Simulation summary

self-adsorbed atomic Mo on Mo(321), in-plane cell area 1.11 nm² by rev-vdW-DF2 (remark: lies above a mixture of thinner and denser layers in rev-vdW-DF2) => work function of the adsorbate-covered surface at 3.6 per nm² 4.35 eV, mean Bader partial charge summed over each adsorbate, at 3.6 adsorbates per square nanometer -0.12 e, work function of the adsorbate-covered surface at 7.2 per nm² 4.32 eV, mean Bader partial charge summed over each adsorbate, at 7.2 adsorbates per square nanometer -0.11 e, work function of the adsorbate-covered surface at 9.0 per nm² 4.34 eV, mean Bader partial charge summed over each adsorbate, at 9.0 adsorbates per square nanometer -0.09 e